Simulation summary

Ta₄GaC₄ (I4/m) by DFT (PBEsol) → density ρ 12.89 g/cm3, energy relative to competing phases 330 meV atom⁻¹, total DOS at the Fermi energy 0.41 per eV per atom